First-principles data

Crystal; Case; Functional; Remark; Lower limit of log10 of the uptake rate on Mo(110) over that on hydroxylated Si3N4 (250 °C); Lower limit of log10 of the uptake rate on Mo(110) over that on hydroxylated Si3N4 (400 °C); Lower limit of log10 of the uptake rate on Mo(110) over that on hydroxylated Si3N4 (550 °C); Upper limit of log10 of the uptake rate on Mo(110) over that on hydroxylated Si3N4 (250 °C); Upper limit of log10 of the uptake rate on Mo(110) over that on hydroxylated Si3N4 (400 °C); Upper limit of log10 of the uptake rate on Mo(110) over that on hydroxylated Si3N4 (550 °C)
bare Mo(110) surface versus the β-Si3N4(0001) surface with 6.0 OH per nm² and 6.0 NH per nm²; "initial uptake of MoCl5 after the inhibitor aniline (100 Pa; a full layer wherever it stays), precursor at 10 Pa"; transition-state theory on r²SCAN+rVV10 (no better than guessing on published processes); "this method missed its lab check on sticking probabilities; first steps on ideal surfaces, not a film's selectivity; the limits are for a further step that takes 1 s or no time; the slab has a lower form; this approach missed its lab check on selectivity; uptake on hydroxylated Si3N4 may be too high"; 0.0; 3.0; 2.4; 4.8; 4.8; 4.7